Formula  Theory  Remark  ΔH_rxn at 298 K [kJ/mol]  Free energy change ΔG for the reaction at 298 K, 1 bar [kJ/mol]  Free energy change ΔG for the reaction at 500 K, 1 bar [kJ/mol]  Free energy change ΔG for the reaction at 700 K, 1 bar [kJ/mol]
gas-phase reaction SiH3(NsBu2) + HF → SiH3F + HNsBu2  ωB97M-V//PBE0-D3(BJ)  not checked against measurements  -84.1  -91  -96  -100